At the HSE06+D3 level, Xe (Im-3m, No. 229) shows a calculated minimum direct band gap of 7.379 eV and a median optical transition energy E_med of 11.40 eV. When Xe (fcc, Fm-3m) is measured, the band gap is 9.3 eV.
According to vdW-DF3-opt1, Zr₂PtS₆ (P-31m, No. 162) (-1% biaxial strain in the (0001) plane) has a calculated minimum direct band gap of 1.230 eV.
At the r²SCAN+D3(BJ)-ATM+SOC level, C₄H₆N₂Te₂Ge (Pmmn, No. 59) (at 2 GPa) shows a calculated minimum direct band gap of 2.261 eV.
At the GGA-PBEsol level, KClF₆ (R-3m, No. 166) (+1.6% biaxial strain in the (11-20) plane, other dimensions held) shows a calculated minimum direct band gap of 3.284 eV.
At the HSE12 level, GaAl₂P₃ (P3m1, No. 156) shows a calculated minimum direct band gap of 3.211 eV.
At the HSE level, LiGaCl₄ (I-4, No. 82) shows a calculated minimum direct band gap of 6.482 eV.
According to sX-LDA, C₄H₅N₃O₂ (P1, No. 1) has a calculated minimum direct band gap of 2.916 eV.
According to HSE06+D3(BJ), GeAsSe (Pnna, No. 52) has a calculated minimum direct band gap of 2.480 eV.
According to r²SCANh, Cd₅BeS₃Te₃ (Cm, No. 8) (-3.6% biaxial strain in the (001) plane) has a calculated minimum direct band gap of 1.620 eV.
At the r²SCAN+rVV10 level, tetragonal CHN (I4mm) (at 4 GPa) shows a calculated minimum direct band gap of 6.058 eV.
At the GGA-PBEsol level, Al₂Ti₂O₇ (C2/c, No. 15) (+2.25% uniaxial strain along [001]) shows a calculated minimum direct band gap of 3.869 eV.
According to TASK, Cd₂SiGeP₃Sb (P1, No. 1) (on the lattice of Cd2SiGeP3As) has a calculated minimum direct band gap of 1.507 eV.
At the mTASK level, HfSiC2 (R3m) (+2.25% uniaxial strain along [0001]) shows a calculated minimum direct band gap of 1.602 eV.
According to rVV10, C₂₈H₁₆S₂ (P2₁/c, No. 14) (at 4.5 GPa) has a calculated minimum direct band gap of 1.823 eV.
According to GGA-PBEsol, kesterite Cu₂ZnSiS₄ has a calculated minimum direct band gap of 1.624 eV. When Cu2ZnSiS4 (wurtz-stannite, Pmn21) is measured, the smallest direct gap is 3.39 eV (single crystal, E perpendicular to c, extrapolated to 0 K, piezoreflectance).
At the evGW0@r²SCAN level, HfTi7O16 (P1) (-1% uniaxial strain along [001]) shows a calculated minimum direct band gap of 4.188 eV.
According to vdW-DF2, MgCdPbHgSe4 (I-4) (at 1.5 GPa) has a calculated minimum direct band gap of 1.333 eV.
At the HISS level, C5FeS5 (C2/c) shows a calculated minimum direct band gap of 3.183 eV.
At the r²SCAN+rVV10 level, CuAg3Mo2Te8 (F222) (+1% biaxial strain in the (010) plane) shows a calculated minimum direct band gap of 0.315 eV.
At the vdW-DF2 level, Ag₆AsPS₆ (R3, No. 146) (at 1 GPa) (remark: doubtful: the k-points may have missed a band edge, or a crossing of bands) shows a calculated minimum direct band gap of 1.587 eV.
At the HSE06+D3(BJ) level, WMo₂S₃Se₃ (Cm, No. 8) shows a calculated minimum direct band gap of 1.910 eV and a direction-averaged hole mass mh (harmonic mean) of 0.643 m0.
According to GW (G0W0 from r²SCAN), C₁₂H₁₄Cl₂N₂O₈ (P-1, No. 2) (at 4.5 GPa) has a calculated minimum direct band gap of 6.001 eV.
At the HSE06+D3 level, Sn6H16O4P2 (P-1) (+1.5% biaxial strain in the (100) plane) shows a calculated minimum direct band gap of 3.610 eV, a direction-averaged hole mass mh (harmonic mean) of 1.347 m0, a strain energy Es of 0.328 meV per atom and a ⟨σ∥⟩ (tension positive) of 0.319 GPa.
According to DFT-LDA, KBaP (F-43m, No. 216) has a calculated minimum direct band gap of 1.215 eV.